Crystal	Space group	System	Functional	Result
Sc4C2SbHF	#186	-	r2SCAN	cell volume per atom 14 Å^3/atom
Sc3Si2 (scandium silicide)	#127	-	r2SCAN	density 3.27 g/cm³; energy above the lowest-energy combination of other phases 54 meV atom⁻¹; cohesive energy (E_coh) 5.05 eV per atom; DOS at EF 0.75 per eV per atom
MgBe3Te4 (magnesium beryllium telluride)	#121	-	r2SCAN	net magnetic moment μ 0.0 μB per atom
KCaVO4 (potassium calcium vanadium oxide)	#62	-	r2SCAN	ΔEf -2.9 eV per atom
SrCu2TiS4	P2221	-	r2SCAN+rVV10	shear modulus of elasticity 18 GPa; E 47 GPa
Hg3Cd4Se4S3	#119	-	r2SCAN+rVV10	net magnetic moment μ 0.0 μB per atom
Nb5S8 (niobium sulfide)	#12	(20-1) surface plane	r2SCAN+rVV10	γ_surf 0.4 J m⁻²
Mg2V4B9 (magnesium vanadium boride)	#164	-	r2SCAN	density 4.20 g/cm³; energy above the lowest-energy combination of other phases 25 meV atom⁻¹; cohesive energy (E_coh) 5.81 eV per atom; DOS at EF 0.41 per eV per atom